DFT results

| Formula | Symmetry | Case | Method | Calculated energy gap [eV] |
|---|---|---|---|---|
| KSn2BiF2 | P-6m2 | at 2 GPa | LAK | 0.00 |
| Sc2ZrAs2S2 | Pmmm | - | PBEsol | 0.00 |